DFT results

formula; symmetry; case; functional; remark; result
Zr2Mo2CrC5; R3m; -; r²SCAN; -; "density of states within about 0.2 eV of the Fermi level 0.237 states/eV per atom; spin polarisation near the Fermi level 0.56 %; largest spin moment on one atom 2.214 μB"
ZnSiN2; R-3m; on the lattice of ZnCN2; WC; -; "density of states within about 0.2 eV of the Fermi level 0.156 states/eV per atom; mean Fermi velocity 3.302 10⁵ m/s"
Co4PtNi3; C2/m; -2.25% (100) biaxial strain; r²SCAN; -; "density of states within about 0.2 eV of the Fermi level 1.007 states/eV per atom; spin polarisation near the Fermi level -70.35 %; largest spin moment on one atom 1.931 μB"
Cs2MoF6; P-3m1; -; BLYP; -; "density of states within about 0.2 eV of the Fermi level 0.911 states/eV per atom; spin polarisation near the Fermi level 100 %; largest spin moment on one atom 1.630 μB"
Ti3Mo2C2N3; R3m; at 16 GPa; AM05; -; density of states within about 0.2 eV of the Fermi level 0.412 states/eV per atom
Rh5Co; P-3m1; -; optPBE-vdW; -; "density of states within about 0.2 eV of the Fermi level 1.398 states/eV per atom; spin polarisation near the Fermi level -8.03 %; largest spin moment on one atom 1.735 μB"
Ca2MgNi4Al3; P-4m2; ε = +1.6% along [001], all other strain components zero; vdW-DF2; doubtful; density of states within about 0.2 eV of the Fermi level 0.599 states/eV per atom
Mo2Ir3Co3; Pm; -; r²SCAN; -; "density of states within about 0.2 eV of the Fermi level 0.470 states/eV per atom; spin polarisation near the Fermi level 15.91 %; largest spin moment on one atom 1.433 μB"